First-principles data

Y₅Ge₂O₁₂ (space group C2/m), Se_O (site 3 of 4), 1-in-24 replacement by PBEsol => length of lattice vector a 12.33 Å, b 5.732 Å, c-axis length 7.231 Å, ΔV/V (per-atom volumes) 2.723 %
CrSr₂BaF₈(1 1 0) surface (space group P1̄), 3.5 Å slab by r2SCAN => magnetic moment 0.33 μB/atom
ZnCd₄S₅ (space group I4̄), Br_S (next to 4 Cd), 1-in-15 replacement by LAK (remark: doubtful: it includes the strain energy of another functional's geometry) => substitution energy 1.07 eV
AuPt₅(1 1 0) surface (space group P4/mmm), 9.9 Å slab by PBEsol (remark: doubtful) => average DOS within approximately ±0.2 eV of the Fermi level 1.498 states/eV per atom
Ga2AlAs3 (space group P31m), (10-10) surface, 12.0 Å film by HSE06 => surface energy γ 0.67 J/m^2
SnSSe (space group P6₃mc), sheet, 3-layer by LDA => hole conductivity effective mass (directional harmonic mean) 0.377 mₑ
Sc2Cu2Sn (space group P4/mbm) by r²SCAN+SOC => average DOS within approximately ±0.2 eV of the Fermi level 0.415 states/eV per atom
ZnAl2Te4 (space group P-42m), Ni substituting for Al, 1 in 8 by mTASK => total magnetic moment per cell 3 μB, highest spin magnetic moment among all atomic sites 1.430 μB
delafossite ScCuO2 (space group R-3m), (11-20) surface, 9.6 Å film by HSE06 => surface energy γ 1.08 J/m^2
InGa6As4Sb3 (space group P1), neutral Sb vacancy (site 1 of 3), 28-atom cell, from the pure elements by PET-OMat-S+D3(BJ) (machine-learned potential) => ΔEf 2.33 eV
B1 CrN(0 0 1) surface, 6.1 Å slab by LDA (VWN) (remark: not the ground state; doubtful: it includes the strain energy of another functional's geometry) => surface energy γ 1.21 J/m^2
AgV₂O₆(1 0 0) surface (space group P1̄), 13.8 Å slab by r2SCAN => calculated band gap 0.32 eV
Ta₄SrO₁₁ (space group P6₃22) by HSE06 => calculated largest energy gap near the Fermi level 5.096 eV, calculated E_LUMO − E_HOMO 5.096 eV
KRuO3 (space group R-3m), (10-11) surface, 17.9 Å film by AM05 (remark: doubtful: it includes the strain energy of another functional's geometry) => surface energy γ 0.48 J/m^2
MgCa₂O₃(112̄0) surface (space group P3̄m1), 8.1 Å slab by rev-vdW-DF2 => EA 2.08 eV
Sc3InO2 (space group Pmmn), neutral O vacancy, 24-atom cell by PBEsol => average DOS within approximately ±0.4 eV of the Fermi level 0.508 states/eV per atom